According to r2SCAN, Na2ThF6 (P321) has a nearest neighbours (Th–F) of 2.27 Å and a nearest neighbours (Na–F) of 2.28 Å.
At the r²SCAN+U level, AgFeF4 (Cmcm) shows a nearest neighbours (Fe–F) of 1.90 Å and a nearest neighbours (Ag–F) of 2.49 Å.
At the r²SCAN+U level, BaNiP2O7 (P-1) shows a nearest neighbours (P–O) of 1.49 Å, a nearest neighbours (Ni–O) of 1.99 Å and a nearest neighbours (Ba–O) of 2.72 Å.
According to r²SCAN+rVV10, Ba5P9 (Fdd2, no. 43) has a nearest neighbours (P–P) of 2.17 Å and a nearest neighbours (Ba–P) of 3.13 Å.
At the r²SCAN+U level, CuNiCoF6 (C2/c, no. 15) shows a nearest neighbours (Cu–F) of 1.95 Å, a nearest neighbours (Co–F) of 1.97 Å and a nearest neighbours (Ni–F) of 1.97 Å.
According to r2SCAN, BaBiO2I (Cmcm, no. 63) has a nearest neighbours (Bi–O) of 2.22 Å, a nearest neighbours (Ba–O) of 2.67 Å and a nearest neighbours (Ba–I) of 3.60 Å.
According to r²SCAN+rVV10, PtSnSe4 (C2/m, no. 12) has a nearest neighbours (Pt–Se) of 2.52 Å and a nearest neighbours (Sn–Se) of 2.69 Å.
At the r2SCAN level, NiCrTiS4 (Imma, no. 74) shows a nearest neighbours (Ni–S) of 2.21 Å, a nearest neighbours (Cr–S) of 2.40 Å and a nearest neighbours (Ti–S) of 2.43 Å.
At the r2SCAN level, K2LiBO3 (C2) shows a nearest neighbours (B–O) of 1.37 Å, a nearest neighbours (Li–O) of 1.91 Å and a nearest neighbours (K–O) of 2.59 Å.
According to r²SCAN+rVV10, K3Bi3HfSe8 (R-3m, no. 166) has a nearest neighbours (Hf–Se) of 2.71 Å, a nearest neighbours (Bi–Se) of 2.93 Å and a nearest neighbours (K–Se) of 3.25 Å.
According to r2SCAN, La2SiO4(CO3) (P-1, no. 2) has a nearest neighbours (C–O) of 1.28 Å, a nearest neighbours (Si–O) of 1.62 Å and a nearest neighbours (La–O) of 2.45 Å.
According to r²SCAN+U, NaCrGe2O6 (C2/c) has a nearest neighbours (Ge–O) of 1.72 Å, a nearest neighbours (Cr–O) of 1.96 Å and a nearest neighbours (Na–O) of 2.41 Å.